DFT results

| Crystal | Case | Method | Single-atom (Einstein) wavenumber (stiffest axis, with all other atoms held) [cm-1] | Single-atom (Einstein) wavenumber (middle axis, with all other atoms held) [cm-1] | Single-atom (Einstein) wavenumber (softest axis, with all other atoms held) [cm-1] |
|---|---|---|---|---|---|
| β-Ga2O3 | Li–S complex (LiGa–SO), charge +2, at a 6-fold site of Ga and a 4-fold site of O, C1 but nearly Cs symmetry, atom: the defect's Li, with 4 O, 1 S and 2 Ga as neighbours | DFT (r2SCAN) | 625 | 542 | 468 |